Computed values

trigonal Mg2In2Te5 in P-3m1, no. 164
functional: r2SCAN with independent particles and rev-vdW-DF2's gap
ε_∞ (IPA): 10.33
variation of the optical absorption onset with polarisation: 0.06 eV

GaSi3P in Pmn21
functional: G0W0 with spin-orbit coupling
computed VBM–CBM gap: 1.56 eV